First-principles data

## SiC (silicon carbide) [P63mc, hexagonal], helium interstitial at the 90-degree C-core basal-plane Shockley partial, 4H polytype, Burgers vector 1/3⟨1-100⟩, line along ⟨11-20⟩, glide plane (0001), core structure: glide set, with the single-period reconstruction, one defect per 12.3 Å of line
dielectric-dependent r2SCAN hybrid on r2SCAN geometries results
remark: the same calculation in r2SCAN missed its lab check in Si; the clean core has a lower form, which was corrected for
Eb to the dislocation (q = 0, Eb > 0 attractive): 0.68 eV